Computed values

r2SCAN meta-GGA predicts that Sr2Ti2Sb2OF2 [I4/mmm] (-1% biaxial strain in the (001) plane) has an out-of-plane strain ε⊥ for the (001) orientation of 1.099 %.
HISS predicts that Co2Pt7 [P-31m] (on the lattice of Rh2Pt7) has a magnetic moment per atom of 0.8 μB per atom.
GGA-PBEsol gives Ta4OsFe3 [P4/mmm] an elastic modulus C13 of 203.4 GPa, an elastic modulus C33 of 357.1 GPa, an elastic modulus C44 of 86.19 GPa, a largest local magnetic moment (spin contribution) of 1.420 μ_B, an isotropic Poisson ratio (VRH) of 0.352 and a polycrystalline longitudinal elastic wave velocity vl of 4.837 km/s.
SevenNet-l3i5 (machine-learned potential) predicts that GaB5P6 [P3m1] has a bulk modulus of 134 GPa.